DFT results

* BCl$_{3}$ on 1 ML Cl-capped Si(111) (one Cl atop each top Si), associative (non-dissociative) adsorption at 0.87 nm⁻²: rev-vdW-DF2//r2SCAN+rVV10 (remark: not checked against measurements) adsorption energy (negative if bound) -0.26 eV
* P in place of one Cu atom 3.6 Å below the Cu(100) surface: BEEF-vdW on rescaled rev-vdW-DF2 geometries (remark: the same calculation in rev-vdW-DF2 missed its lab check on pure metals) reaction energy of P-for-Cu substitution by PH$_{3}$ gas, with 3/2 H$_{2}$(g) and solid Cu as by-products 0.03 eV, E$_{segr}$ from a like site at 5.4 Å depth to this site (negative if exothermic) 0.04 eV